{"compound": "CdKSbCl6", "space_group": "No. 149", "system": "(11-20) slab, 13.7 Å thick film", "method": "N12-SX", "computed bandgap [eV]": 4.31}